K2TlAlF6 (R-3) | r2SCAN shifted to the HSE06 gap | long-wavelength index of refraction: 1.53 | high-frequency dielectric constant: 2.33 | refractive index at 589 nm: 1.54 | long-wavelength birefringence: 0.000 | Δn(589 nm): 0.001 | νd: 47
NaPb2ICl4 (C2/m) | r2SCAN+rVV10 shifted to the HSE06 gap | long-wavelength index of refraction: 2.20 | high-frequency dielectric constant: 4.85 | refractive index at 589 nm: 2.31 | long-wavelength birefringence: 0.241 | Δn(589 nm): 0.305 | νd: 14
C20H12B2Br2 (P2_1/c) | r2SCAN+rVV10 shifted to the HSE06 gap | long-wavelength index of refraction: 2.11 | high-frequency dielectric constant: 4.44 | refractive index at 589 nm: 2.37 | long-wavelength birefringence: 0.619 | Δn(589 nm): 0.936 | νd: 3.2
Ba4La2Cu6O13 (Fmmm) | r2SCAN shifted to the HSE06 gap | long-wavelength index of refraction: 2.43 | high-frequency dielectric constant: 5.93 | refractive index at 589 nm: 2.77 | long-wavelength birefringence: 0.597 | Δn(589 nm): 0.977 | threshold energy for direct absorption of 1 per micrometer: 2.53 eV
Al3BN4 (Cm) | r2SCAN shifted to the HSE06 gap | long-wavelength index of refraction: 2.05 | high-frequency dielectric constant: 4.20 | refractive index at 589 nm: 2.08 | long-wavelength birefringence: 0.026 | Δn(589 nm): 0.029 | νd: 44
NaAg2HCl4 (Fmm2) | r2SCAN shifted to the HSE06 gap | long-wavelength index of refraction: 1.82 | high-frequency dielectric constant: 3.31 | refractive index at 589 nm: 1.86 | long-wavelength birefringence: 0.151 | Δn(589 nm): 0.163 | νd: 32
Na5Zr2F13 (C2/m) | r2SCAN shifted to the HSE06 gap | long-wavelength index of refraction: 1.43 | high-frequency dielectric constant: 2.05 | refractive index at 589 nm: 1.44 | long-wavelength birefringence: 0.010 | Δn(589 nm): 0.011 | νd: 85
BaAg2SiF8 (P2/m) | r2SCAN shifted to the HSE06 gap | long-wavelength index of refraction: 1.53 | high-frequency dielectric constant: 2.34 | refractive index at 589 nm: 1.54 | long-wavelength birefringence: 0.023 | Δn(589 nm): 0.024 | νd: 72